{"formula": "CrCuSeTe", "sg": "P3m1", "xc": "DFT (PBEsol)", "V/N [Å³/atom]": 19}
{"formula": "TiZn₂", "sg": "P6₃/mmc", "case": "under uniaxial strain of -1.5% in the [11-20] direction", "xc": "TPSS", "total magnetic moment per atom [μ_B/atom]": 0.4}